Relaxed structures from a DFT study of these cases:
- C on Ga's site with added H near the interface of Al2O3 on GaN(0001)
- C on Ga's site near the interface of Al2O3 on GaN(0001)

They can include metastable forms and reference structures, such as a clean host or a free molecule. Learned potentials proposed many of the starting structures, and made any amorphous part.

A periodic cell (Al52CGa74H5N75O79), relaxed in r2SCAN:
286
Lattice="11.4785 0 0 -0.4415 11.47 0 -0.3313 -0.3754 23.6772" pbc="T T T"
N 0.803 10.114 0.031
N 8.741 2.474 0.115
N 2.523 4.039 0.099
N 7.872 5.522 0.066
N 6.541 0.186 0.236
N 0.34 1.723 0.171
N 10.957 4.816 0.153
N 4.744 6.291 0.199
N 6.98 8.568 0.173
N 3.915 9.371 0.197
N 1.681 7.089 0.278
N 10.06 7.852 0.305
N 9.152 10.896 0.286
Ga 5.167 1.507 0.674
Ga 2.162 2.218 0.705
Ga 7.361 3.76 0.686
Ga 2.564 10.657 0.729
Ga 10.475 3.03 0.775
Ga 4.314 4.489 0.77
Ga 1.225 5.277 0.841
Ga 9.583 6.037 0.841
Ga 6.557 6.769 0.797
Ga 5.679 9.841 0.838
Ga 10.966 11.373 0.771
Ga 8.304 0.745 0.854
Ga 3.469 7.594 0.858
Ga 0.35 8.397 0.853
Ga 8.705 9.091 0.918
N 11.382 -0.039 2.693
N 5.206 1.475 2.66
N 2.115 2.237 2.673
N 10.496 3.002 2.719
N 7.406 3.758 2.685
N 4.306 4.517 2.731
N 2.589 10.669 2.669
N 8.294 0.704 2.78
N 1.219 5.317 2.795
N 9.625 6.066 2.805
N 6.52 6.808 2.76
N 3.395 7.583 2.812
N 0.37 8.409 2.79
N 5.668 9.862 2.776
N 8.766 9.086 2.86
Ga 3.449 0.974 3.342
Ga 5.648 3.244 3.34
Ga 6.513 0.203 3.369
Ga 0.353 1.728 3.361
Ga 8.727 2.499 3.375
Ga 2.544 4.008 3.373
Ga 10.932 4.761 3.41
Ga 7.843 5.527 3.378
Ga 4.743 6.301 3.383
Ga 6.981 8.582 3.427
Ga 3.872 9.388 3.374
Ga 0.829 10.225 3.382
Ga 9.202 10.906 3.395
Ga 1.608 7.111 3.474
Ga 10.14 7.836 3.472
N 0.9 10.5 5.203
N 6.527 0.182 5.318
N 3.496 1.029 5.293
N 0.33 1.782 5.31
N 8.72 2.465 5.332
N 5.654 3.27 5.3
N 2.526 4.025 5.33
N 7.841 5.543 5.331
N 4.687 6.336 5.338
N 3.875 9.369 5.324
N 9.213 10.881 5.343
N 10.905 4.724 5.356
N 7.044 8.582 5.37
N 1.385 7.097 5.515
N 10.324 7.734 5.512
H 0.51 8.98 5.742
Ga 4.301 4.519 5.937
Ga 2.582 10.711 5.931
Ga -0.056 -0.022 5.95
Ga 8.297 0.666 5.961
Ga 5.225 1.484 5.953
Ga 2.106 2.211 5.955
Ga 10.478 2.959 5.995
Ga 7.407 3.749 5.964
Ga 1.164 5.216 6.027
Ga 9.608 5.98 6.009
Ga 6.503 6.811 5.963
Ga 3.329 7.622 5.977
Ga 8.854 9.09 6.001
Ga 5.661 9.863 5.957
C 0.259 7.986 6.099
N 0.296 8.131 7.659
N 8.286 0.639 7.914
N 5.174 1.431 7.9
N 2.091 2.166 7.923
N 7.399 3.71 7.915
N 4.301 4.49 7.88
N 9.574 5.951 7.944
N 6.521 6.793 7.904
N 3.395 7.553 7.907
N 8.771 9.058 7.933
N 5.63 9.858 7.902
N 2.536 10.6 7.887
N -0.525 11.341 7.914
N 10.5 2.908 7.955
N 1.192 5.185 7.984
Ga 0.775 10.005 8.449
Ga 5.62 3.21 8.516
Ga 2.567 3.931 8.549
Ga 4.747 6.281 8.488
Ga 1.652 6.987 8.528
Ga 10.046 7.721 8.542
Ga 6.971 8.596 8.513
Ga 3.856 9.346 8.526
Ga 6.505 0.181 8.558
Ga 3.415 0.9 8.567
Ga 0.347 1.627 8.617
Ga 8.721 2.417 8.553
Ga 10.88 4.692 8.608
Ga 7.808 5.494 8.575
Ga 9.194 10.858 8.566
N 5.617 3.228 10.443
N 4.762 6.297 10.41
N 6.976 8.644 10.443
N 6.474 0.229 10.506
N 3.388 0.894 10.523
N 8.728 2.42 10.492
N 2.592 3.943 10.506
N 7.793 5.509 10.533
N 1.674 6.999 10.512
N 10.068 7.72 10.496
N 3.846 9.348 10.463
N 0.783 9.952 10.463
N 9.205 10.859 10.508
N 0.338 1.596 10.612
N 10.861 4.706 10.574
Ga 1.214 5.185 10.995
Ga 10.468 2.884 11.15
Ga 7.38 3.69 11.056
Ga 4.364 4.535 11.074
Ga 6.489 6.85 11.07
Ga 3.467 7.565 11.066
Ga 8.768 9.079 11.064
Ga 5.617 9.903 11.063
Ga 8.27 0.633 11.183
Ga 5.126 1.493 11.174
Ga 2.112 2.178 11.188
Ga 0.328 8.204 11.223
Ga 2.512 10.573 11.157
Ga -0.509 11.218 11.24
Ga 9.522 5.993 11.268
H 8.305 0.554 12.715
O 1.118 5.01 12.831
O 6.555 7.382 12.83
O 7.31 3.341 12.878
O 4.772 4.771 12.915
O 3.854 7.5 12.874
O 9.069 8.929 12.893
O 5.301 10.003 12.873
O 4.75 1.93 12.956
O 1.832 2.425 13.023
O -0.242 10.659 13.04
O 2.531 10.812 13.046
O 10.401 2.984 13.086
O 9.02 6.12 13.126
O 0.221 7.823 13.13
Al 8.117 7.66 13.647
Al 5.602 3.299 13.749
Al 0.526 3.565 13.783
Al 5.266 8.396 13.8
Al 8.731 2.898 13.887
Al 4.024 6.066 13.908
Al 0.844 6.362 13.926
Al 4.127 10.922 13.942
Al 10.561 9.17 14.045
Al 1.12 11.101 14.261
Al 2.88 2.366 14.476
O 8.663 1.327 14.745
O -0.282 5.225 14.824
O 2.427 6.19 14.759
O 6.958 8.625 14.84
Al 9.344 5.738 14.905
O 5.559 0.463 15.006
O 4.127 3.58 14.989
O 4.225 9.432 14.968
O 0.431 0.756 15.148
O 5.069 6.869 15.055
O 9.656 7.622 15.088
O 3.089 0.703 15.17
O 6.657 2.974 15.228
O 8.977 4.02 15.179
O 0.707 9.596 15.207
O 9.441 10.238 15.182
O 1.389 3.112 15.338
Al 10.155 0.492 15.354
Al 7.04 1.171 15.59
O 7.523 5.945 15.637
Al 7.963 9.64 15.924
Al 6.496 7.323 16.114
Al 7.464 4.224 16.284
Al 4.523 0.837 16.497
Al 2.422 6.493 16.505
Al 0.644 1.967 16.615
Al -0.161 5.074 16.632
O 7.276 11.094 16.558
Al 4.342 3.959 16.716
Al 4.068 9.165 16.66
O 10.345 1.443 16.82
O 2.589 8.217 16.844
O 0.744 6.509 16.898
Al 0.975 9.095 16.876
O 9.726 5.832 16.951
Al 9.623 7.618 17.014
O 7.972 8.273 17.066
O 6.163 1.437 17.207
O 3.825 2.36 17.277
O 5.331 8.064 17.343
O 5.922 4.527 17.358
O 3.229 5.211 17.407
O 10.764 8.917 17.426
O -0.001 3.555 17.494
O 3.985 10.758 17.463
O 8.512 3.823 17.769
Al 9.583 2.466 18.011
Al 7.165 0.368 18.079
O 1.522 1.385 18.096
O 1.556 9.859 18.464
O 8.513 1.197 18.748
Al 9.061 5.368 18.693
Al 3.308 2.33 18.967
O 9.698 7.234 18.995
Al 5.077 7.688 19.06
Al 10.27 9.312 19.113
Al 1.535 -0.017 19.197
Al 5.895 4.65 19.184
O 2.136 3.684 19.346
O 5.915 10.806 19.256
O -0.629 11.029 19.307
Al 0.313 3.489 19.386
O 10.714 4.976 19.43
Al 2.935 5.328 19.377
O 4.652 6.021 19.408
O 3.751 8.823 19.425
O 8.681 10.129 19.359
Al 4.099 10.664 19.364
O 10.578 2.208 19.498
O 1.679 6.65 19.459
O 3.403 0.617 19.605
Al 1.947 8.455 19.649
Al 9.868 0.515 19.684
O 4.81 3.292 19.671
O 7.536 5.213 19.707
Al -0.195 6.678 19.815
O 6.5 8.099 19.941
Al 7.114 9.691 19.872
O 0.115 8.513 20.076
O 1.586 -0.269 21.13
O 6.733 2.114 21.347
O 0.537 3.652 21.32
O 3.053 5.152 21.31
O 3.981 10.631 21.33
O 9.319 0.641 21.415
O 2.043 8.66 21.472
O 3.403 2.312 21.555
Al 5.239 2.967 21.562
O 8.97 3.876 21.596
O 5.807 4.797 21.555
O 10.784 6.329 21.559
O 7.237 9.767 21.642
Al 3.169 0.477 21.671
Al 7.606 5.147 21.659
O 8.028 6.933 21.736
O 10.028 9.274 21.744
O 4.838 7.653 21.757
Al 0.48 9.606 21.764
Al 8.348 2.149 21.906
Al 2.234 3.667 21.885
Al 10.613 4.539 21.948
Al 6.637 8.078 21.905
Al 4.477 5.914 22.013
Al 3.668 9.012 22.019
Al 8.761 10.486 22.146
Al 9.636 7.54 22.156
H -0.006 1.345 22.827
H 6.245 -0.226 22.892
H 1.35 6.737 22.935
N 3.1 0.542 23.641
N 5.263 2.893 23.658

A periodic cell (Al52CGa74H5N75O79, charge +2), relaxed in r2SCAN:
286
Lattice="11.4785 0 0 -0.4415 11.47 0 -0.3313 -0.3754 23.6772" pbc="T T T"
N 7.855 5.495 0.049
N 0.797 10.101 0.011
N 8.738 2.459 0.112
N 2.527 4.003 0.072
N 10.949 4.784 0.111
N 6.536 0.174 0.232
N 0.338 1.688 0.189
N 4.75 6.263 0.173
N 1.699 7.049 0.21
N 6.961 8.552 0.155
N 3.906 9.367 0.186
N 10.031 7.828 0.273
N 9.152 10.89 0.281
Ga 5.158 1.487 0.666
Ga 2.161 2.198 0.688
Ga 7.35 3.736 0.668
Ga 4.311 4.466 0.74
Ga 0.348 8.35 0.707
Ga 2.549 10.631 0.711
Ga 8.296 0.736 0.837
Ga 10.473 3.006 0.751
Ga 1.222 5.234 0.763
Ga 9.572 5.994 0.77
Ga 6.553 6.748 0.765
Ga 3.49 7.574 0.788
Ga 5.673 9.83 0.812
Ga 10.964 11.339 0.765
Ga 8.68 9.088 0.858
N 0.363 8.328 2.639
N 5.181 1.44 2.671
N 2.111 2.209 2.675
N 10.509 2.962 2.717
N 7.399 3.734 2.684
N 4.303 4.495 2.715
N 1.224 5.274 2.736
N 6.526 6.789 2.739
N 2.542 10.618 2.71
N 10.961 11.362 2.736
N 8.291 0.691 2.771
N 9.621 6.017 2.754
N 3.43 7.569 2.752
N 8.741 9.085 2.808
N 5.662 9.852 2.761
Ga 10.095 7.807 3.242
Ga 3.427 0.94 3.334
Ga 0.361 1.689 3.348
Ga 5.638 3.219 3.325
Ga 2.549 3.984 3.35
Ga 4.756 6.272 3.348
Ga 1.657 7.063 3.261
Ga 3.887 9.362 3.349
Ga 0.796 10.079 3.273
Ga 6.51 0.189 3.358
Ga 8.727 2.485 3.359
Ga 10.942 4.734 3.364
Ga 7.84 5.505 3.351
Ga 6.968 8.563 3.395
Ga 9.177 10.89 3.376
N 6.519 0.183 5.309
N 3.373 0.892 5.302
N 0.359 1.61 5.314
N 8.741 2.47 5.319
N 5.631 3.236 5.293
N 2.5 4.042 5.318
N 10.941 4.717 5.322
N 7.892 5.568 5.311
N 4.697 6.327 5.31
N 1.369 7.331 5.322
N 10.476 7.919 5.324
N 7.049 8.581 5.343
N 3.897 9.362 5.304
N 0.691 9.687 5.326
N 9.185 10.883 5.327
C 0.349 8.312 5.377
Ga 5.173 1.438 5.943
Ga 7.416 3.751 5.946
Ga 4.299 4.514 5.929
Ga 8.281 0.69 5.963
Ga 2.09 2.207 5.978
Ga 10.511 2.916 5.98
Ga 1.159 5.296 5.999
Ga 9.68 6.015 5.971
Ga 6.524 6.809 5.951
Ga 3.388 7.632 5.955
Ga 8.825 9.118 5.98
Ga 5.68 9.87 5.958
Ga 2.552 10.559 5.979
Ga 10.926 11.307 6.003
H 0.348 8.326 7.199
N -0.057 -0.122 7.938
N 8.303 0.658 7.909
N 5.173 1.445 7.881
N 2.094 2.203 7.926
N 10.526 2.947 7.931
N 7.421 3.74 7.888
N 4.31 4.514 7.862
N 1.215 5.284 7.944
N 9.622 6.037 7.9
N 6.538 6.814 7.884
N 3.399 7.572 7.884
N 8.793 9.072 7.91
N 5.635 9.873 7.895
N 2.513 10.614 7.907
N 0.348 8.31 8.206
Ga 8.739 2.447 8.544
Ga 5.636 3.233 8.497
Ga 2.573 3.979 8.543
Ga 4.768 6.3 8.486
Ga 6.984 8.613 8.515
Ga 3.866 9.362 8.549
Ga 6.514 0.201 8.556
Ga 3.424 0.933 8.578
Ga 0.352 1.666 8.634
Ga 10.905 4.744 8.594
Ga 7.841 5.525 8.554
Ga 9.2 10.872 8.596
Ga 1.709 7.027 8.665
Ga 10.028 7.769 8.676
Ga 0.805 10.121 8.708
N 5.634 3.256 10.415
N 4.785 6.328 10.4
N 6.999 8.669 10.438
N 6.49 0.25 10.493
N 3.4 0.921 10.526
N 8.743 2.45 10.471
N 2.6 3.976 10.495
N 7.823 5.533 10.508
N 3.854 9.376 10.476
N 9.226 10.882 10.53
N 0.346 1.631 10.619
N 10.879 4.743 10.552
N 1.711 7.021 10.612
N 10.061 7.746 10.595
N 0.81 10.03 10.634
Ga 7.393 3.717 11.047
Ga 1.228 5.205 11.036
Ga 4.382 4.559 11.066
Ga 6.519 6.87 11.075
Ga 3.506 7.59 11.114
Ga 8.768 9.116 11.133
Ga 5.64 9.924 11.063
Ga 8.28 0.67 11.18
Ga 5.149 1.525 11.164
Ga 2.127 2.21 11.207
Ga 10.475 2.924 11.151
Ga 2.552 10.618 11.24
Ga 9.532 6.008 11.31
Ga 0.342 8.237 11.303
Ga -0.512 11.28 11.342
H 8.314 0.601 12.711
O 6.605 7.394 12.83
O 4.786 1.948 12.927
O 7.32 3.367 12.863
O 4.785 4.786 12.899
O 1.095 5.029 12.852
O 3.904 7.512 12.899
O 9.079 8.977 12.949
O 5.345 9.998 12.872
O 1.83 2.453 13.037
O 10.39 3.006 13.076
O 9.039 6.126 13.147
O -0.249 10.724 13.123
O 2.568 10.836 13.106
O 0.229 7.856 13.186
Al 5.605 3.312 13.738
Al 8.155 7.673 13.687
Al 0.502 3.591 13.803
Al 5.316 8.385 13.817
Al 8.72 2.905 13.894
Al 4.044 6.063 13.922
Al 4.181 10.893 13.942
Al 0.844 6.381 13.963
Al 10.575 9.213 14.107
Al 1.141 11.147 14.339
Al 2.843 2.406 14.52
O 8.655 1.327 14.747
O -0.285 5.23 14.839
O 2.445 6.197 14.757
Al 9.348 5.732 14.93
O 6.971 8.623 14.861
O 5.534 0.485 15.004
O 4.12 3.61 14.979
O 4.271 9.424 14.974
O 5.097 6.853 15.066
O 9.647 7.626 15.11
O 0.424 0.787 15.206
O 3.043 0.752 15.219
O 6.657 2.983 15.212
O 8.977 4.017 15.19
O 0.713 9.62 15.242
O 9.446 10.255 15.245
Al 10.148 0.515 15.387
O 1.366 3.15 15.353
Al 7.025 1.179 15.589
O 7.543 5.951 15.661
Al 7.957 9.65 15.955
Al 6.507 7.321 16.138
Al 7.456 4.227 16.284
Al 4.499 0.853 16.494
Al 2.443 6.513 16.5
Al 0.629 2.005 16.646
Al -0.133 5.102 16.643
O 7.243 11.101 16.564
Al 4.331 3.974 16.712
Al 4.086 9.175 16.664
O 10.321 1.496 16.839
O 0.75 6.572 16.849
O 2.614 8.229 16.854
Al 0.974 9.06 16.892
O 9.746 5.832 16.979
Al 9.613 7.616 17.027
O 7.967 8.28 17.096
O 6.144 1.459 17.202
O 3.804 2.38 17.267
O 5.91 4.536 17.351
O 3.211 5.218 17.417
O 5.333 8.063 17.355
O 10.759 8.904 17.443
O 0.051 3.603 17.522
O 3.981 10.768 17.462
O 8.49 3.833 17.778
Al 9.516 2.458 18.041
Al 7.125 0.375 18.079
O 1.513 1.42 18.138
O 1.552 9.852 18.473
Al 9.054 5.366 18.705
O 8.476 1.182 18.77
Al 3.278 2.319 18.95
O 9.689 7.223 19.024
Al 5.068 7.68 19.064
Al 10.265 9.316 19.115
Al 1.529 -0.019 19.199
Al 5.881 4.637 19.173
O 5.899 10.801 19.258
O -0.634 11.033 19.303
Al 0.308 3.469 19.382
O 2.138 3.681 19.386
Al 2.918 5.329 19.372
O 4.641 6.013 19.427
O 1.656 6.647 19.449
O 3.746 8.817 19.443
O 8.68 10.129 19.382
Al 4.088 10.66 19.358
O 10.545 2.21 19.496
O 10.689 4.956 19.492
O 3.393 0.609 19.606
Al 1.94 8.45 19.646
Al 9.857 0.508 19.683
O 4.805 3.271 19.663
O 7.517 5.208 19.706
Al -0.204 6.674 19.828
O 6.491 8.098 19.945
Al 7.103 9.693 19.868
O 0.106 8.517 20.087
O 1.576 -0.271 21.133
O 0.526 3.604 21.32
O 3.027 5.155 21.312
O 3.979 10.63 21.334
O 9.325 0.637 21.421
O 6.721 2.073 21.355
Al 5.232 2.937 21.531
O 2.034 8.65 21.472
O 3.413 2.289 21.566
O 8.945 3.858 21.585
O 5.794 4.763 21.551
Al 7.585 5.125 21.631
O 10.786 6.329 21.572
O 7.227 9.76 21.645
Al 3.166 0.464 21.658
O 8.003 6.911 21.728
O 10.016 9.264 21.749
Al 0.469 9.599 21.731
Al 2.232 3.642 21.84
O 4.825 7.641 21.757
Al 8.339 2.133 21.892
Al 10.597 4.52 21.88
Al 6.621 8.068 21.878
Al 4.473 5.894 21.976
Al 3.663 9.006 21.992
Al 9.608 7.527 22.116
Al 8.754 10.48 22.129
H -0.011 1.296 22.843
H 6.236 -0.227 22.887
H 1.4 6.671 22.866
N 3.092 0.515 23.654
N 5.26 2.863 23.665

A periodic cell (Al52CGa74H5N75O79, charge +3, net moment 1 μB), relaxed in r2SCAN:
286
Lattice="11.4785 0 0 -0.4415 11.47 0 -0.3313 -0.3754 23.6772" pbc="T T T"
N 7.86 5.499 0.047
N 0.815 10.109 0.027
N 8.745 2.467 0.111
N 2.539 4.011 0.052
N 10.959 4.786 0.094
N 6.548 0.179 0.226
N 0.346 1.7 0.169
N 4.766 6.267 0.166
N 1.709 7.059 0.228
N 6.967 8.558 0.155
N 3.919 9.37 0.167
N 9.156 10.906 0.274
N 10.057 7.839 0.354
Ga 5.17 1.494 0.647
Ga 2.172 2.205 0.664
Ga 10.483 3.012 0.741
Ga 7.355 3.738 0.659
Ga 4.319 4.47 0.726
Ga 2.576 10.646 0.701
Ga 8.302 0.747 0.835
Ga 1.233 5.235 0.751
Ga 9.577 5.968 0.753
Ga 6.563 6.753 0.759
Ga 3.509 7.581 0.783
Ga 0.402 8.376 0.76
Ga 8.665 9.124 0.847
Ga 5.673 9.839 0.804
Ga 10.971 11.356 0.754
N 5.206 1.452 2.654
N 2.122 2.208 2.653
N 10.509 2.982 2.71
N 7.411 3.741 2.679
N 4.315 4.499 2.706
N 1.231 5.263 2.711
N 6.547 6.794 2.736
N 3.46 7.573 2.732
N 0.409 8.356 2.749
N 2.578 10.642 2.675
N 10.956 11.394 2.709
N 8.301 0.696 2.775
N 9.627 6.01 2.761
N 8.74 9.103 2.821
N 5.672 9.859 2.758
Ga 10.101 7.814 3.002
Ga 6.518 0.195 3.349
Ga 3.454 0.957 3.309
Ga 0.366 1.714 3.326
Ga 5.649 3.224 3.31
Ga 2.56 3.978 3.326
Ga 7.841 5.503 3.346
Ga 4.773 6.275 3.334
Ga 1.702 7.035 3.319
Ga 3.888 9.367 3.336
Ga 0.831 10.17 3.305
Ga 8.735 2.492 3.352
Ga 10.964 4.742 3.365
Ga 6.962 8.567 3.39
Ga 9.196 10.907 3.376
N 1.835 6.869 5.248
N 6.527 0.183 5.31
N 3.445 0.956 5.282
N 0.351 1.694 5.301
N 8.742 2.473 5.322
N 5.648 3.235 5.282
N 2.545 3.971 5.301
N 10.941 4.736 5.338
N 7.862 5.532 5.316
N 4.778 6.291 5.304
N 6.996 8.578 5.35
N 3.882 9.36 5.304
N 0.849 10.246 5.252
N 9.196 10.879 5.343
H 0.688 9.276 5.49
N 10.335 7.842 5.729
Ga 5.198 1.46 5.935
Ga 4.316 4.497 5.915
Ga 3.478 7.588 5.948
Ga 2.606 10.664 5.949
Ga 11.386 -0.058 5.979
Ga 8.278 0.7 5.962
Ga 2.11 2.19 5.961
Ga 10.507 2.932 5.978
Ga 7.394 3.722 5.951
Ga 1.218 5.199 5.993
Ga 9.58 5.852 6.047
Ga 6.533 6.793 5.968
Ga 5.635 9.884 5.953
Ga 8.646 9.207 6.055
C -0.377 8.036 6.669
N 0.216 8.22 7.744
N -0.108 -0.114 7.932
N 8.279 0.651 7.914
N 5.158 1.436 7.882
N 2.075 2.179 7.923
N 10.497 2.937 7.938
N 7.388 3.714 7.9
N 4.29 4.502 7.86
N 6.52 6.805 7.907
N 3.398 7.574 7.888
N 5.6 9.878 7.897
N 2.51 10.611 7.896
N 1.179 5.231 7.951
N 9.554 5.969 7.964
N 8.712 9.085 7.968
Ga 5.606 3.214 8.512
Ga 2.564 3.944 8.549
Ga 4.752 6.277 8.502
Ga 6.491 0.2 8.568
Ga 3.418 0.933 8.585
Ga 0.327 1.673 8.641
Ga 8.715 2.433 8.56
Ga 10.879 4.708 8.635
Ga 7.766 5.475 8.606
Ga 1.746 6.939 8.59
Ga 6.896 8.611 8.562
Ga 3.842 9.361 8.554
Ga 0.8 10.219 8.643
Ga 9.164 10.887 8.63
Ga 9.787 7.696 8.747
N 5.605 3.238 10.43
N 4.752 6.312 10.413
N 6.46 0.246 10.505
N 3.373 0.905 10.526
N 8.722 2.437 10.487
N 2.579 3.965 10.494
N 7.782 5.52 10.549
N 1.661 7.024 10.52
N 6.951 8.659 10.475
N 3.826 9.367 10.474
N 0.767 9.988 10.544
N 0.321 1.613 10.618
N 10.851 4.727 10.58
N 10.021 7.737 10.598
N 9.191 10.876 10.552
Ga 1.203 5.195 11.025
Ga 7.364 3.694 11.07
Ga 4.358 4.543 11.085
Ga 6.475 6.856 11.119
Ga 3.474 7.586 11.1
Ga 5.597 9.929 11.095
Ga 8.242 0.667 11.21
Ga 5.114 1.51 11.185
Ga 2.102 2.196 11.2
Ga 10.454 2.902 11.18
Ga 8.713 9.125 11.168
Ga 2.52 10.595 11.221
Ga 9.502 5.975 11.348
Ga 0.312 8.219 11.277
Ga -0.539 11.26 11.331
H 8.273 0.573 12.737
O 1.107 5.03 12.839
O 7.306 3.334 12.875
O 4.796 4.784 12.904
O 6.57 7.396 12.862
O 3.877 7.516 12.885
O 5.29 10.03 12.89
O 4.728 1.949 12.952
O 1.824 2.442 13.015
O 9.056 8.948 12.958
O 10.392 3.005 13.094
O 0.218 7.825 13.138
O -0.255 10.681 13.091
O 2.521 10.803 13.073
O 9.022 6.117 13.165
Al 8.123 7.658 13.721
Al 5.602 3.3 13.762
Al 0.523 3.586 13.807
Al 5.279 8.425 13.836
Al 8.717 2.909 13.918
Al 4.056 6.072 13.912
Al 0.858 6.379 13.956
Al 4.113 10.951 13.982
Al 10.555 9.184 14.118
Al 1.124 11.088 14.331
Al 2.887 2.362 14.465
O 2.458 6.183 14.741
O 8.675 1.328 14.753
O -0.257 5.227 14.844
O 6.953 8.644 14.871
O 5.571 0.495 15.011
O 4.134 3.587 14.978
Al 9.365 5.738 14.952
O 4.239 9.456 14.987
O 5.074 6.879 15.077
O 9.641 7.632 15.11
O 0.455 0.744 15.223
O 3.112 0.688 15.152
O 6.677 2.986 15.219
O 8.975 4.034 15.196
O 0.692 9.547 15.216
O 9.444 10.264 15.234
O 1.412 3.109 15.324
Al 10.171 0.521 15.398
Al 7.054 1.183 15.604
O 7.542 5.975 15.663
Al 7.958 9.662 15.956
Al 6.497 7.34 16.149
Al 7.453 4.244 16.287
Al 4.54 0.858 16.508
Al 2.487 6.534 16.474
Al 0.665 2.031 16.643
O 7.267 11.115 16.58
Al 4.322 3.969 16.71
Al -0.089 5.169 16.651
Al 4.098 9.201 16.681
O 10.35 1.57 16.808
O 0.763 6.694 16.766
O 2.656 8.23 16.856
Al 0.957 8.938 16.867
O 9.77 5.843 16.968
Al 9.591 7.623 17.053
O 7.955 8.295 17.099
O 6.169 1.474 17.217
O 3.811 2.368 17.261
O 5.902 4.545 17.342
O 3.19 5.214 17.402
O 5.342 8.083 17.367
O 10.733 8.915 17.435
O 0.148 3.672 17.512
O 4.006 10.786 17.482
O 8.496 3.853 17.777
Al 9.505 2.466 18.035
Al 7.137 0.379 18.094
O 1.535 1.429 18.133
O 1.535 9.819 18.445
Al 9.062 5.372 18.714
O 8.498 1.183 18.766
Al 3.289 2.317 18.951
O 9.681 7.205 19.013
Al 5.075 7.688 19.073
Al 10.295 9.36 19.101
Al 1.556 -0.031 19.168
Al 5.883 4.644 19.168
O 5.922 10.797 19.269
O -0.616 11.066 19.281
Al 0.329 3.487 19.371
O 2.162 3.685 19.401
Al 2.916 5.342 19.369
O 4.639 6.018 19.409
O 1.636 6.652 19.423
O 8.709 10.138 19.41
Al 4.112 10.664 19.377
O 10.559 2.236 19.468
O 10.691 4.961 19.512
O 3.751 8.824 19.455
O 3.399 0.602 19.601
Al 1.937 8.455 19.639
Al 9.883 0.534 19.688
O 4.822 3.267 19.652
O 7.519 5.22 19.704
Al -0.22 6.69 19.847
O 6.511 8.092 19.946
Al 7.129 9.685 19.867
O 0.094 8.527 20.091
O 1.588 -0.285 21.124
O 6.731 2.068 21.349
O 0.535 3.606 21.311
O 3.031 5.175 21.304
O 3.991 10.634 21.332
O 9.348 0.654 21.421
O 3.425 2.293 21.549
Al 5.244 2.937 21.518
O 5.802 4.767 21.54
O 2.036 8.637 21.468
Al 3.171 0.466 21.648
O 8.948 3.864 21.578
Al 7.593 5.134 21.621
O 10.792 6.343 21.594
O 7.241 9.762 21.645
O 4.842 7.641 21.747
Al 0.481 9.597 21.742
Al 2.245 3.649 21.816
O 8.03 6.92 21.754
O 10.034 9.264 21.792
Al 8.346 2.14 21.891
Al 10.605 4.523 21.858
Al 6.636 8.071 21.876
Al 4.482 5.898 21.971
Al 3.671 9.003 21.974
Al 8.767 10.49 22.119
Al 9.63 7.537 22.173
H -0.008 1.316 22.824
H 6.253 -0.226 22.881
H 1.388 6.707 22.884
N 3.105 0.526 23.635
N 5.271 2.871 23.654
